monoclinic HfO2 (P21/c), P on O's site, charge 0, spin 1/2, on the O site with 3 Hf at a mean 2.08 Å, about C1 symmetry, nucleus: O with 3 Hf at 2.06 to 2.17 Å, 2.59 Å from the atom with the most spin by r²SCAN on HSE06 geometries (remark: this charge is never the stable one; the sign means little, as η is near 1) => quadrupole coupling eQVzz/h of ¹⁷O 1.12 MHz
hexagonal lanthanum sesquioxide, point defect Si_La, minimum-energy configuration at every charge state by DD-r²SCAN (remark: not checked against measurements) => relaxation volume (charge -1, Fermi level at the valence band top) 4.2 Å³, relaxation volume (charge -1, Fermi level at the conduction band bottom) 3.7 Å³, slope of the formation energy with tensile biaxial strain in the (001) plane (charge -1, Fermi level at the valence band top) -32 meV/%, slope of the formation energy with tensile strain under uniaxial stress along [100] (charge -1, Fermi level at the valence band top, minimum over orientations) -7 meV/%, slope of the formation energy with tensile strain under uniaxial stress along [100] (charge -1, Fermi level at the valence band top, maximum over orientations) -5 meV/%
Rh growth on Rh(211) by thermal ALD, half-cycle A: Rh(CH2CHCH2)3, half-cycle B: O3, doses: 10 Pa for 2 s then 100 Pa for 10 s, with 5 s purges by a mean-field microkinetic model on RPBE//rev-vdW-DF2 (worse than guessing on published processes) (remark: this model missed its lab check; every site acts as a step edge in the model; the precursor already loosens a ligand as it lands; the model has no sink for the precursor's carbon, so any that stays limits growth; saturation is unsure, as dense layers rebuild the surface; no growth of Rh, with solid RhO2 favoured; that may be false, as this functional puts deposition too far uphill; not yet steady) => net Rh growth per cycle (100 °C) 0.014 atoms/nm²
amorphous mixed oxide of indium, gallium and zinc in the atomic proportions 1:1:2, Zn atom (bonded to 4 O at 1.91 to 2.31 Å), quenched, defect-free, sample ID 5 by r2SCAN meta-GGA (remark: such values missed their lab check; a learned potential made the glass) => quadrupole coupling C_Q of ⁶⁷Zn 36.3 MHz, field-gradient asymmetry η 0.46
wurtzite-type GaN with zinc substituted on 16.7% and tantalum on 8.33% of the cation sites, zero stress, one Ga36Zn8Ta4N48 special quasirandom structure (SQS) by HSE06 hybrid DFT (remark: the same calculation in r2SCAN+rVV10 missed its lab check) => optical permittivity perpendicular to c 5.38, optical permittivity along c 5.56
elemental ruthenium (Ru) (P63/mmc, No. 194), freestanding nanowire (growth direction [10-10], diameter 1.15 nm), 36 atoms per unit cell by RPBE on rescaled r²SCAN geometries (remark: not checked against measurements) => excess energy over the bulk crystal (0 K) 0.880 eV/atom, excess energy per nominal surface area (0 K) 2.93 J/m²
wurtzite gallium mononitride, point defect Cd_Ga, atoms exchanged with reservoirs of the pure elements by rev-vdW-DF2 with HSE06 band edges (remark: not checked against measurements) => formation energy with Fermi level in mid gap 3.23 eV, most stable charge with Fermi level in mid gap -1 e
electron-attachment-induced cleavage of vapor-phase GeFCl2 into neutral GeFCl and the atomic chlorine anion by B2GP-PLYP-D3(BJ)//ωB97X-D3(BJ) (remark: not checked against measurements) => thermochemical threshold energy at 0 K -1.73 eV